| crystal | space group | system | method | remark | result |
|---|---|---|---|---|---|
| beta-Ga2O3 | - | S–vacancy defect pair (S(O)–Vac(O)), O sites with 3 Ga ligands, mean bond length 1.91 Å, and 4 Ga ligands, mean bond length 2.01 Å, net spin moment 1 μB when the charge is +3 and 0 μB when it is +2 | DFT-HSE06 | one charge is never the lowest (negative U); the same atoms are lower as another defect; the pair isn't bound at some charges; such barriers missed their lab check, and real ones can be far lower | E_b (Marcus), electron capture, q = +3 1.37 eV |
| extra O atom at an interstitial site near the amorphous HfO2/amorphous InGaZn4O7 interface | - | d = 4.0 Å from interface 2 into a-InGaZn4O7, bonding: 1 O (q = +2), 4 Zn (q = -2) | DFT-HSE06 | one site in one model; not converged with the cell's size; this method missed its lab check; includes rebonding | vertical transition level relative to the a-InGaZn4O7 valence band maximum, q = +2 → +1 2.75 eV; Franck-Condon shift in the final state of the +2 → +1 charge transition 1.65 eV; mass-weighted atomic displacement on charge capture or emission, ΔQ (+2/+1) 9.9 amu^½ Å |
| anatase TiO2 | - | Sc substituting for Ti (Sc(Ti)), spin-polarized, total moment 1 μB at charge state 0 and 0 μB at charge state -1 | HISS + one-dimensional multiphonon theory with HSE06 coupling | the same atoms are lower as another defect; the carrier changes its orbital on the way; other routes probably dominate; such values missed their lab check badly, and real capture can be far faster | σ_n (direct multiphonon, 300 K, q = 0) 3.6e-23 cm² |
| Zn2SnO4 (P4122):F_O 6.25%, 3.1×10²¹ cm⁻³ | - | neutral charge state, periodic dopant images, 3 Zn and 1 Sn nearest neighbours, cell held at the pristine r2SCAN lattice, site symmetry 1, SOC neglected | TASK on r²SCAN geometries | not checked against measurements; another form is close in energy, and other methods may prefer it | relative band velocity at E_F (doped/undoped, with the dopant-array band-folding correction) 0.96; unfolded spectral weight at the Fermi level 92 %; F-derived fraction of the band at the Fermi level E_F 3.3 %; pre-doping band weight on the replaced atom at E_F 3.4 % |
| h-BN | #194 | B–O defect pair (B(N)–O(N)), at the measured lattice, charge 0, spin 1/2, about C1 symmetry, nucleus: N with 3 B at 1.44 to 1.45 Å, 3.25 Å from the atom with the most spin | r²SCAN on HSE06 geometries | in a test radical the isotropic part was over 25% off the all-electron value | ¹⁴N Fermi contact hyperfine constant 3.94 MHz; nitrogen-14 anisotropic hyperfine parameter (A∥ − a)/2 0.96 MHz |
| gaseous SiPh(OMe)2 | - | name: dimethoxo(phenyl)silicon | binary-encounter-Bethe (BEB) theory on G0W0 levels//ωB97X-D3(BJ) | this method missed its lab check | maximum total electron-impact ionization cross section 27.0 Å² |
| diamond cubic Si | Fd-3m | Au on Si's site next to interstitial vanadium (V, which isn't a vacancy), charge -1, spin 3/2, about C3v symmetry | PBEsol on HSE06 geometries | sensitive to the k-mesh | total gold spin population 0.00 electrons; total silicon spin population 1.45 electrons; total vanadium spin population 1.56 electrons |
| a single Ti adatom at a close-packed step of Au(100) | - | - | transition-state theory on PBEsol with r²SCAN+rVV10's prefactor | the same calculation in r2SCAN+rVV10 missed its lab check on barriers; the adatom is metastable, as it's lower once it enters or rearranges the surface | hop frequency per pathway along the bottom of the step at 25 °C 60 s⁻¹; hop frequency per pathway along the bottom of the step at 100 °C 9100 s⁻¹; hop frequency per pathway along the bottom of the step at 250 °C 2.8e+06 s⁻¹; hop frequency per pathway along the bottom of the step at 400 °C 6.7e+07 s⁻¹ |
| amorphous GeSe | - | reaction Ge-Se + H2 → Ge-H + H-Se of one molecule with one Ge-Se bond, at one 2.4 Å bond picked for a low product, with the attacked Ge bonded to 4 Se, and the leaving Se to 2 Ge at an angle of 94° to the bond | PBE0-D3(BJ) on r²SCAN+rVV10 geometries | the same calculation in r2SCAN+rVV10 missed its lab check on reaction energies; a learned potential made the glass | overall reaction energy from the free gas molecule and guest-free glass to the product (negative if downhill) 0.05 eV |
| In-Ga-Zn oxide (amorphous, 2:1:2 metal atomic ratio) | - | Zn atom (bonded to 4 O; 3.98 Å from the defect) at an O vacancy (charge +2; the missing O was bonded to 1 In, 1 Ga and 1 Zn; nearest metals Ga at 1.9 Å, Zn at 2.0 Å, In at 2.6 Å, Ga at 3.3 Å and Ga at 3.3 Å) | HSE06 on r²SCAN geometries | such values missed their lab check; a learned potential made the glass; includes a lasting rearrangement of the glass | ⁶⁷Zn C_Q 18.2 MHz |
| NbC | #225 | Zn substituting for C (Zn(C)), chemical potentials bounded by the elemental phases or spontaneous vacancy formation, competing compounds not considered | optB86b-vdW on r²SCAN geometries | not checked against measurements | heat of solution of bulk zinc at the Nb-rich limit 3.07 eV; heat of solution of bulk zinc at the C-rich limit 3.19 eV |
| bulk crystalline MnCl2 | R-3m | etch reaction MnCl2(s) + CH3COOH(g) → MnCl(CH3COO)(g) + HCl(g) | ωB97M-V//r²SCAN+rVV10 | only r2SCAN+rVV10 has a lab check's verdict | overall reaction energy per atom removed 2.59 eV |
| the aqueous cleavage of the Si-Br bond of Si(SiH3)3-Br (a cluster model of silicon after a halogen's etch) by HF2⁻ | - | 6 further explicit waters, etchant at 1 mol/L, associative path | r²SCAN-D4/SMD//B3LYP-D4 | this method missed its lab check | Gibbs free energy of the reactant complex relative to the separated reactants at 25 °C 24.3 kJ mol⁻¹; ΔG of TS1 for Si-F bond formation at 25 °C with respect to the separate reactants 27.8 kJ mol⁻¹; relative Gibbs energy of the intermediate adduct (25 °C, separated reactants taken as zero) -2.6 kJ mol⁻¹; ΔG(separated reactants → product complex) at 25 °C -1.9 kJ mol⁻¹ |
| Cu2Al3 | #164 | free-standing 1.14 nm thick (10-10) film, 10 atomic layers, Al-terminated on both sides, T = 300 K, transport along [0001] | DFT-r2SCAN | not checked against measurements | ballistic conductance per unit width G/W 4.69 G₀/nm; area-specific ballistic conductance G_bal/A 0.320 ×10¹⁵ S/m²; area-normalized ballistic conductance relative to bulk 0.602; CRTA conductivity divided by the bulk value at identical τ 0.307 |
| the reaction H2O* → OH* + H* on Mo(110) precovered with 4.5 N(CH3)2 per nm² | - | 1.12 nm² cell | r²SCAN+rVV10//rev-vdW-DF2 | the same calculation in rev-vdW-DF2 missed its lab check on clean surfaces' barriers; the layer rearranges into a higher form than its reference, and a lower one may exist; it binds differently on the clean surface | change in transition-state energy from the clean surface, with both energies relative to the gas 0.50 eV |
| In-Ga-Zn oxide (amorphous, 1:2:1 metal atomic ratio) | - | In atom (bonded to 6 O; 2.64 Å from the defect) at interstitial H (charge +1; as a hydroxyl; nearest metals Zn at 2.3 Å, In at 2.4 Å, Ga at 2.6 Å, In at 2.6 Å and Ga at 2.8 Å) | HSE06 on r²SCAN geometries | such values missed their lab check, which had only other elements; a learned potential made the glass | nuclear quadrupole interaction constant C_Q(¹¹⁵In) 164 MHz |
| wurtzite AlN | - | Tc substituting for Al (Tc(Al)), spin-polarized, total moment 1 μB at charge state +1 and 0 μB at charge state 0 | DD-r²SCAN | such values missed their lab check | photon energy of vertical emission on electron capture at charge +1, if radiative 2.58 eV; vertical excitation energy from the defect level to the CBM, initial charge state 0 4.00 eV; E_em for hole capture at q = 0 (vertical, if radiative) 2.65 eV; vertical valence-band-to-defect transition energy, initial charge +1 4.07 eV |
| a shorted capacitor of polar (Pca21) Hf0.5Zr0.5O2 (001) between RuAl(110) electrodes | - | 8 cation planes thick, ordered alloy, CsCl-type RuAl strained to fit the film, abrupt single-domain model, polarization counted from cubic fluorite, with 1 O added for each outermost cation at its top interface, at the top electrode | PBEsol with a finer k-mesh on r²SCAN+rVV10 geometries | the same calculation in r2SCAN+rVV10 missed its lab check; an electrode reconstructed; includes any change in the interface's bonding | Φ_n(P away from electrode) − Φ_n(P toward electrode) 0.12 eV |
| isolated Cr adatom on Fe(100) | - | - | transition-state theory on r²SCAN+rVV10 with RPBE's prefactor | this method missed its lab check on barriers; functionals disagree on its spin | per-path rate constant for hopping in the lowest-barrier direction at 25 °C 4800 s⁻¹; per-path rate constant for hopping in the lowest-barrier direction at 100 °C 260000 s⁻¹; per-path rate constant for hopping in the lowest-barrier direction at 250 °C 2.4e+07 s⁻¹; per-path rate constant for hopping in the lowest-barrier direction at 400 °C 3e+08 s⁻¹ |
| Ti | #194 | Mo on Ti's site at the top of the slip by 1/3[-12-10] on (10-10) | RPBE on r²SCAN geometries | not checked against measurements | segregation energy at the site closest to the fault plane (negative = bound) -0.328 eV; segregation energy at the lowest-energy site near the fault (negative = bound) -0.386 eV |
| Ga-Zn-O in the amorphous phase (Ga:Zn at. ratio 5:1) | - | O atom (bonded to 2 Ga and 1 Zn; 2.80 Å from the defect) at an O vacancy (charge 0; the missing O was bonded to 3 Ga; nearest metals Ga at 1.5 Å, Ga at 1.6 Å, Ga at 2.2 Å, Ga at 3.1 Å and Zn at 3.5 Å) | HSE06 on r²SCAN geometries | such values missed their lab check; a learned potential made the glass | ¹⁷O QCC (C_Q) 5.59 MHz |
| Al2O3/GaN(0001) | - | Al atom (bonded to 5 O at 1.82 to 2.05 Å; 2.2 Å from the defect's centre; 2.1 Å into the amorphous Al2O3 from the interface at the Ga face (0001) of GaN) at an O vacancy (charge 0; 1.1 Å into the amorphous Al2O3 from the interface at the Ga face (0001) of GaN) in a stack | DFT-HSE06 | one small model of the interface; the glass has partly ordered | IAO partial charge on Al in the ground state 1.26 e |
| an extra Ir atom in amorphous Ta3N5 | - | charge +3, Fermi level at mid-gap, mean over cells' lowest sites | DFT-r2SCAN | not checked against measurements; a learned potential made the glass | E_sol (ref. bulk Ir) 0.06 eV; solution energy relative to a free Ir atom -7.04 eV |
| additional N atom in a-Ru50Ta50 | - | single supercell, most stable site, Ta neighbour distances 2.06, 2.07, 2.10, 2.16, 2.19 Å, ZPE-uncorrected | PBEsol on rescaled r²SCAN geometries | not checked against measurements; a most stable site has a host atom moved to another place, and a lower one may have been missed; a learned potential made the glass | E_sol (most stable site, per atom, vs. N2 gas) -2.18 eV |